First-principles data

According to r2SCAN+rVV10, KNbS2 [P63/mmc] has a mass density of 4.11 g/cc, an E_hull (compound itself excluded from the hull) of -25 meV/atom and a cohesive energy E_c of 4.89 eV per atom.

At the r2SCAN level, Na2NiFeO4 [P2/c] shows a mass density of 4.60 g/cc, an E_hull (compound itself excluded from the hull) of 41 meV/atom and a cohesive energy E_c of 4.41 eV per atom.

According to PBE, Ag2MnTeO6 [P-31c] has a mass density of 6.21 g/cc, an E_hull (compound itself excluded from the hull) of -19 meV/atom and a cohesive energy E_c of 3.92 eV per atom.

According to r2SCAN, LiSn2Te3 [P-3m1] has a mass density of 5.93 g/cc, an E_hull (compound itself excluded from the hull) of 17 meV/atom, a cohesive energy E_c of 2.95 eV per atom and a DOS at E_F of 0.44 per eV per atom.